- Ba2NpO2(PO4)2 (C2/m): r2SCAN shifted to the HSE06 gap absorption threshold for vertical transitions at α = 1 μm⁻¹ 4.51 eV, calculated onset energy in excess of the band gap Eg 0.81 eV, absorption threshold for vertical transitions at α = 10 μm⁻¹ 4.77 eV, optical absorption coefficient for vertical transitions at a wavelength of 589 nm 0.00 per μm, ideal solar cell efficiency for a 0.5 μm thick absorber with direct absorption only 0.0 %
- LiGaGeO4 (R-3): r2SCAN shifted to the HSE06 gap absorption threshold for vertical transitions at α = 1 μm⁻¹ 5.00 eV, calculated onset energy in excess of the band gap Eg 0.25 eV, absorption threshold for vertical transitions at α = 10 μm⁻¹ 5.96 eV, optical absorption coefficient for vertical transitions at a wavelength of 589 nm 0.00 per μm, ideal solar cell efficiency for a 0.5 μm thick absorber with direct absorption only 0.0 %